DFT results

At the harmonic transition-state theory on rev-vdW-DF2 level, the elementary step Ru(CO)2* → Ru(CO)* + CO* on Ru(0001) at an O precoverage of 11.8 nm⁻² (simulation cell of 1.02 nm² in the surface plane) (remark: this method missed its lab check on clean surfaces' barriers; the barrier may be too high, as the path starts above the reactants' lowest state; the saddle has no imaginary mode on a rigid slab; the barrier may be too low, as DFT didn't follow the whole path) shows a log10 of the forward rate constant in s⁻¹ (200 °C) of 3.3, a log10 of the forward rate constant in s⁻¹ (300 °C) of 4.9, a log10 of the forward rate constant in s⁻¹ (400 °C) of 6.0 and a log10 of the backward rate constant in s⁻¹ (300 °C, per site at unit coverages) of 3.3.

According to harmonic transition-state theory on r2SCAN+rVV10//rev-vdW-DF2, the elementary step *MoCl5 + *AlH3 → *AlH3Cl + *MoCl4 on the Mo(110) surface (remark: the same calculation in rev-vdW-DF2 missed its lab check on barriers; only an estimate, as no saddle converged) has a log10 of the forward rate constant in s⁻¹ (200 °C, per site at unit coverages) of 6.0, a log10 of the forward rate constant in s⁻¹ (300 °C, per site at unit coverages) of 7.2 and a log10 of the forward rate constant in s⁻¹ (400 °C, per site at unit coverages) of 8.0.